Simulation summary

compound  space group  method  result
BiHgO2Br  P21/m, No. 11  r2SCAN+rVV10  mean electron effective mass 0.76 electron masses
ZnMnN  R3m, No. 160  r²SCAN  quadrupole coupling size (Mn) 24.7 MHz; highest NQR line (Mn) 7.25 MHz; field gradient Vzz (N) -0.70 ×10²¹ V/m²; field gradient's asymmetry (N) 0.28; quadrupole coupling size (N) 0.348 MHz; highest NQR line (N) 0.285 MHz